Calculated properties

compound & case & functional & remark & E_TS(covered) − E_TS(clean), both relative to the gas phase [eV] \\
\hline
the reaction SiH3Br* → SiH3* + Br* on Si-terminated C54-TiSi2(111) precovered with 17.6 Si per nm² & 1.36 nm² cell & RPBE//rev-vdW-DF2 & the layer has a lower arrangement that the search missed; the surface itself rearranges; counts from the reactant's rearranged layer; the search may have missed a lower arrangement of the layer; the clean surface's value is doubtful; it binds differently on the clean surface & 0.51 \\
SiH₄* → SiH₃* + H* on O-precovered, Si-terminated tetragonal MoSi₂(112) (12.1 O/nm²) & A = 1.24 nm² & r2SCAN+rVV10//rev-vdW-DF2 & the same calculation in rev-vdW-DF2 missed its lab check on clean surfaces' barriers; the layer has a lower arrangement that the search missed; the barrier may be too high, as the path starts above the reactants' lowest state; the surface itself rearranges; the layer rearranges into a higher form than its reference, and a lower one may exist; may include a further rebuilding of the surface; it binds differently on the clean surface & 0.29 \\
the reaction H2* → 2 H* on Ru(0001) precovered with 2.5 acac per nm² & 1.59 nm² cell, acac: acetylacetonate & rev-vdW-DF2 & this method missed its lab check on clean surfaces' barriers; the clean surface's cell may differ in width & 0.02 \\
the reaction Mo(N(CH3)2)4* → Mo(CH3NCH2)(N(CH3)2)3* + H* on Mo(110) precovered with 11.4 Si per nm² & 1.75 nm² cell & r2SCAN+rVV10//rev-vdW-DF2 & the same calculation in rev-vdW-DF2 missed its lab check on clean surfaces' barriers; it binds differently on the clean surface & 2.82 \\
reaction H2* → 2 H* on Ni/Si-terminated NiSi(111) precovered with 5.2 H per nm² & A = 1.16 nm² & r2SCAN+rVV10//rev-vdW-DF2 & the same calculation in rev-vdW-DF2 missed its lab check on clean surfaces' barriers; the layer rearranges into a higher form than its reference, and a lower one may exist; the search may have missed a lower arrangement of the layer; it binds differently on the clean surface & 0.33 \\
reaction AlH3(N(CH3)3)* → AlH3* + N(CH3)3* on Al/Ni-terminated NiAl(110) precovered with 4.3 CO per nm² & A = 0.94 nm² & rev-vdW-DF2 & this method missed its lab check on clean surfaces' barriers; the clean surface's value is doubtful & -0.04 \\
elementary step H₂* + Cl* ⟶ HCl* + H* on Cl-precovered Rh(111) at 4.0 Cl per nm² & A = 1.01 nm² & RPBE//rev-vdW-DF2 & a stray imaginary mode, so a lower structure may lie near; DFT didn't follow the whole path; the clean surface's value is doubtful; it binds differently on the clean surface; the top lies below the separated reactants or products & -0.35 \\
the reaction AlH3(N(CH3)3)* → AlH2(N(CH3)3)* + H* on Al-terminated RuAl(100) precovered with 2.5 acac per nm² & 1.61 nm² cell, acac: acetylacetonate & RPBE//rev-vdW-DF2 & the clean surface's cell may differ in width & 1.62 \\